Compound & Space group & Case & Theory & Remark & Result \\
\hline
Si4O5N2 in the amorphous state & - & reaction Si-O + H2 → Si-H + H-O of one molecule with one Si-O bond, in the reaction product, for a 1.63 Å bond chosen as representative, where the Si under attack was bound to 2 O and 2 N and the departing O to 2 Si at 152° to the bond & r2SCAN+rVV10 & a learned potential made the glass & distance from the attacked Si to the leaving O 3.07 Å; distance from the attacked Si to the molecule's attacking H 1.44 Å; distance from the molecule's attacking H to the transferred H 2.27 Å; distance from the leaving O to the transferred H 0.97 Å \\
gaseous MoCl3F2 & - & - & ωB97M-V//ωB97X-D3(BJ) & - & ground-state spin multiplicity 2 \\
(010)-oriented ZrSi2 surface & Cmcm & C49 structure, axes c < a < b, 22.3 Å slab, relaxed in the 1×1 cell, a cut that shares one atomic plane's atoms between the two sides, with Si outermost on both sides, for the Zr atom 1.36 Å below the outermost atom & DFT-r2SCAN & - & outward displacement from the bulk site 0.06 Å; lateral displacement from the bulk site 0.00 Å; Bader charge 1.49 e; shortest Zr-Si distance 2.763 Å \\
clean Ru(0001) & - & band of the symmetric Ru-Ti stretch of Ti bonded to two Cl and four Ru (mixed with the symmetric Ti-Cl stretch of Cl bonded to Ru and Ti; one mode per cell) at the reacting site after the step TiCl3* → TiCl2* + Cl* (earlier: TiCl4 dissociates at its bond to Cl), slab model with a cell area of 1.0 nm² & DFT-PBEsol & the product may have lower forms & mean length of the stretching bonds 2.424 Å \\
a-HfO2 with F coverage of 6.7 nm⁻² & - & Hf atom (bonded to 4 N, and to F of the surface) of intact adsorbed Hf(NMe2)4, adsorbate coverage of 0.84 per nm² & r2SCAN ΔSCF on r2SCAN+rVV10 geometries & its lab check passed, but had no case like this; one small patch, and a learned potential made the glass; the surface is metastable, as it has a lower form; its calibration, in a metal, may not carry over; less sure for a transition metal in a compound & core-level Hf 4f7/2 binding energy (from the vacuum level of the adsorbate-free surface, calibrated to one measured line) 21.66 eV \\
amorphous oxide of Ga and Zn in the atomic ratio 1:1 & - & Ga atom (with a share of the trapped electrons; neighbours O at 1.88, 1.91 and 2.00 Å; nearest metal Zn at 2.38 Å; 1.34 Å from the defect) at an O vacancy with one H 4.0 Å away (charge -1; as H on metal; the missing O was bonded to 2 Ga and 2 Zn; the metals nearest to the vacant site are Ga at 1.3 Å, Zn at 1.8 Å, Zn at 2.1 Å, Zn at 3.2 Å and Zn at 3.4 Å) & HSE06 ΔSCF on r2SCAN geometries & not checked against measurements; a learned potential made the glass; metals trap two of the electrons; without the cell's charged background, about 0.2 eV higher per unit of positive charge & core-level Ga 2p binding-energy shift (relative to its element's mean in the defect-free film) -1.04 eV \\
Zr(NEtMe)4 adsorbed on bare Pd(111) & - & coverage 0.61 × 10¹⁴ cm⁻², molecular state & r2SCAN+rVV10 & - & net Bader charge on the adsorbate 0.48 e; work function change on adsorption -1.56 eV \\
MoC & P-6m2 & gold atom occupying a molybdenum lattice site (Au_Mo), chemical potentials bounded by the elemental phases or spontaneous vacancy formation, competing compounds not considered & RPBE on r2SCAN geometries & not checked against measurements & solution energy (Mo-rich, Au from bulk Au) 4.81 eV; solution energy (C-rich, Au from bulk Au) 4.45 eV \\
zinc-blende GaP & - & phosphorus monovacancy neighboring a zinc atom occupying a gallium lattice site (V_P–Zn_Ga), energetically preferred configuration in each charge state & DFT-HSE06 & not checked against measurements & relaxation volume (charge 0) -8.1 Å³; slope of the formation energy with tensile biaxial strain in the (001) plane (charge 0, minimum over orientations) 28 meV/%; slope of the formation energy with tensile biaxial strain in the (001) plane (charge 0, maximum over orientations) 95 meV/%; slope of the formation energy with tensile strain under uniaxial stress along [110] (charge 0, minimum over orientations) 3 meV/%; slope of the formation energy with tensile strain under uniaxial stress along [110] (charge 0, maximum over orientations) 90 meV/% \\
cubic La2O3 & Ia-3 & interstitial Ag & r2SCAN with HSE06 band edges & a lower state may be missing; the carriers may be the host's own & zero phonon line (hole capture at charge -1) 3.73 eV; relaxation energy (hole capture at charge -1) 0.88 eV; mean phonon energy (hole capture at charge -1) 51 meV; lower bound on the Huang Rhys factor (hole capture at charge -1) 17.2; classical barrier to nonradiative capture (hole capture at charge -1) 2.32 eV; emission width at 300 K (hole capture at charge -1) 0.57 eV \\
Ga2O3 in the amorphous state & - & Ga atom (bonded to 4 O; 3.36 Å from the defect) at interstitial H (charge -1; as a hydroxyl; nearest metals Ga at 2.5 Å, Ga at 2.5 Å, Ga at 2.7 Å, Ga at 2.9 Å and Ga at 3.1 Å) & LAK on r2SCAN geometries & such values missed their lab check; a learned potential made the glass; metals trap two of the electrons & quadrupole coupling C_Q of ⁷¹Ga 19.4 MHz \\
In2O3 in the amorphous state & - & O atom (bonded to 4 In; 3.71 Å from the defect) at an O vacancy (charge +2; the missing O was bonded to 3 In; nearest metals In at 2.1 Å, In at 2.2 Å, In at 2.5 Å, In at 3.4 Å and In at 3.8 Å) & HSE06 on r2SCAN geometries & such values missed their lab check; a learned potential made the glass & quadrupole coupling C_Q of ¹⁷O 1.82 MHz \\
OH-terminated α-cristobalite SiO2(101) with 4.9 single Si-OH groups per nm² & - & band of the O-H stretch of weakly hydrogen-bonded OH bonded to Si (the higher in wavenumber of 2 such; one mode per cell) at the reacting site before the step Hf-O-H* + AlMe3 → Hf-O-AlMe2* + CH4 (earlier: HfCl4 binds at O-H and loses Cl as HCl, then H2O replaces the grafted group's Cl with OH, releasing HCl (three times)), slab model with a cell area of 1.6 nm² & DFT-PBEsol & - & mean length of the stretching bonds 0.978 Å \\
InMe3 adsorbed on bare diamond(100), with symmetric dimers (2×1) & - & coverage 0.99 per nm², reacted: split into InCH3 (on C) and 2 × CH3 (on C), 2 In-C bonds opened & rev-vdW-DF2//r2SCAN+rVV10 & the same calculation in r2SCAN+rVV10 missed its lab check & reactive adsorption energy from the gas (negative if exothermic) -5.74 eV \\
clean (0001) surface of β-Si3N4 & - & surface N atom (bonded to 2 Si, and to C of the adsorbate; 0.3 Å below the adsorbate-free surface's top heavy atom) beside intact adsorbed Ru(EtCp)2, adsorbate coverage of 0.67 per nm² & r2SCAN ΔSCF on r2SCAN+rVV10 geometries & its lab check passed, but had no case like this; the surface is metastable, as it has a lower form; partly dissociated, with a bond stretched by over 18% & core-level N 1s binding energy (from the vacuum level of the adsorbate-free surface, calibrated to one measured line) 402.85 eV; core-level N 1s binding-energy shift (relative to the substrate's own line) 0.21 eV; initial-state part of the N 1s shift (relative to the substrate's own line) 0.18 eV; final-state (screening) part of the N 1s shift (relative to the substrate's own line) 0.03 eV \\
diffusion of Sb along the Σ11 (113)[1-10] symmetric tilt GB in fcc Ir & - & - & DFT-PBEsol & the same calculation in r2SCAN missed its lab check & energy of the substitutional Sb above the most stable state of Sb there 0.00 eV; energy of the pair of substitutional Sb and a vacancy on Ir sites above the most stable state of Sb there 0.70 eV \\